C<sub>5</sub>H<sub>6</sub>N<sub>4</sub> (space group P-1, triclinic)
functional: r²SCAN+rVV10
C<sub>11</sub>: 27.0 GPa
C<sub>12</sub>: 11.8 GPa
C<sub>13</sub>: 7.6 GPa
C<sub>22</sub>: 17.9 GPa
C<sub>23</sub>: 6.9 GPa
C<sub>33</sub>: 53.5 GPa

ZrFe<sub>4</sub>P<sub>12</sub> (space group Im-3, cubic)
functional: r2SCAN
average Bader volume of Zr: 13.4 Å³
average Bader volume of Fe: 9.8 Å³
average Bader volume of P: 14.8 Å³